DFT results

rubidium mercury chloride RbHgCl3 (C2/m, monoclinic)
functional: r2SCAN+rVV10
principal component of the electric field gradient at the mercury site: -25.8 ×10²¹ V/m²
asymmetry parameter of the electric field gradient at Hg: 0.98

strontium chromium fluoride SrCrF6 (R-3, rhombohedral)
functional: r2SCAN with spin–orbit coupling
mL(Cr) with the spin axis along [−0.46 1 0]: -0.042 μB